{"formula": "hydroxylated α-cristobalite SiO2(101) (single silanols, 4.9 OH/nm²)", "case": "C atom (in C7H14HfN3; bonded to H, 2 C and Hf; one of 5 alike) of the adsorbed product of the step O-Hf(C5H5)(NMe2)2* + N2H4 → O-Hf(C5H5)(NMe2)(NHNH2)* + HNMe2 (earlier: HfCp(NMe2)3 binds at O-H and loses NMe2 as HNMe2), coverage 0.61 × 10¹⁴ cm⁻²", "xc": "r²SCAN+rVV10", "remark": "the product may have lower forms", "bond length C-H [Å]": 1.08, "shortest bond length C-C [Å]": 1.41, "longest bond length C-C [Å]": 1.42, "bond length C-Hf [Å]": 2.53, "height above the adsorbate-free surface's top heavy atom [Å]": 2.1}